Formula & Space group & Functional & Result \\
\hline
orthorhombic Ag1 Ir2 Zn3 & Cmmm, No. 65 & r2SCAN meta-GGA & per-atom electron population of the occupied Ir(5d) states 8.6; occupied Ir 5d band centre relative to E$_{F}$ -2.46 eV; per-atom electron population of the occupied Ag(4d) states 9.8; occupied Ag 4d band centre relative to E$_{F}$ -5.57 eV; per-atom electron population of the occupied Zn(3d) states 10; occupied Zn 3d band centre relative to E$_{F}$ -7.28 eV \\
orthorhombic Br5 Ca3 I1 & Cmmm, No. 65 & r2SCAN+rVV10 & per-atom electron population of the occupied I(5p) states 5.7; VBM-referenced center of mass of the occupied I 5p partial DOS -0.90 eV; per-atom electron population of the occupied Br(4p) states 5.8; VBM-referenced center of mass of the occupied Br 4p partial DOS -1.78 eV \\
Rb2SrPuO6 & Fm-3m & r2SCAN meta-GGA & per-atom electron population of the occupied O(2p) states 4.7; VBM-referenced center of mass of the occupied O 2p partial DOS -1.66 eV \\
tetragonal Br5 Cl2 Cs3 Sr2 & I4/mmm, No. 139 & r2SCAN+rVV10 & per-atom electron population of the occupied Cs(5p) states 6.0; VBM-referenced center of mass of the occupied Cs 5p partial DOS -6.60 eV; per-atom electron population of the occupied Br(4p) states 5.8; VBM-referenced center of mass of the occupied Br 4p partial DOS -0.96 eV; per-atom electron population of the occupied Cl(3p) states 5.8; VBM-referenced center of mass of the occupied Cl 3p partial DOS -0.73 eV \\
orthorhombic Co1 Ga2 O8 Te1 & Cmmm, No. 65 & r2SCAN+U & per-atom electron population of the occupied Te(5s) states 0.7; VBM-referenced center of mass of the occupied Te 5s partial DOS -10.18 eV; per-atom electron population of the occupied Te(5p) states 1.2; VBM-referenced center of mass of the occupied Te 5p partial DOS -6.10 eV; per-atom electron population of the occupied O(2p) states 4.9; VBM-referenced center of mass of the occupied O 2p partial DOS -3.07 eV \\
triclinic C$_{15}$H$_{11}$N$_{3}$O$_{6}$ & P$\bar{1}$, No. 2 & r2SCAN+rVV10 & per-atom electron population of the occupied N(2p) states 3.0; VBM-referenced center of mass of the occupied N 2p partial DOS -6.57 eV \\
rhombohedral K3 Po3 Se1 Ta1 & R3m, No. 160 & r2SCAN+rVV10 & per-atom electron population of the occupied Se(4p) states 4.7; VBM-referenced center of mass of the occupied Se 4p partial DOS -2.49 eV \\
C22H18Cl2N2Pd & P-1 & r2SCAN+rVV10 & per-atom electron population of the occupied C(2p) states 2.9; VBM-referenced center of mass of the occupied C 2p partial DOS -4.98 eV; per-atom electron population of the occupied Cl(3p) states 5.5; VBM-referenced center of mass of the occupied Cl 3p partial DOS -1.69 eV \\
Tl4Pa3SbO12 & Im-3m & r2SCAN meta-GGA & per-atom electron population of the occupied O(2p) states 4.7; VBM-referenced center of mass of the occupied O 2p partial DOS -2.60 eV \\
V12Fe3Ni & Pmmm & r2SCAN meta-GGA & per-atom electron population of the occupied V(3d) states 4.0; occupied V 3d band centre relative to E$_{F}$ -1.76 eV; per-atom electron population of the occupied Fe(3d) states 6.8; occupied Fe 3d band centre relative to E$_{F}$ -2.24 eV; per-atom electron population of the occupied Ni(3d) states 8.7; occupied Ni 3d band centre relative to E$_{F}$ -2.74 eV \\
tetragonal Ca1 F2 Sb1 Sr1 & I4mm, No. 107 & r2SCAN meta-GGA & per-atom electron population of the occupied Sb(5s) states 1.8; occupied Sb 5s band centre relative to E$_{F}$ -8.75 eV; per-atom electron population of the occupied Sb(5p) states 4.4; occupied Sb 5p band centre relative to E$_{F}$ -1.81 eV; per-atom electron population of the occupied F(2p) states 5.8; occupied F 2p band centre relative to E$_{F}$ -6.80 eV \\
LaPt2Al2 & P4/nmm & r2SCAN meta-GGA & per-atom electron population of the occupied La(5d) states 2.1; occupied La 5d band centre relative to E$_{F}$ -2.66 eV; per-atom electron population of the occupied La(4f) states 0.2; occupied La 4f band centre relative to E$_{F}$ -2.16 eV; per-atom electron population of the occupied Pt(5d) states 9.0; occupied Pt 5d band centre relative to E$_{F}$ -3.79 eV \\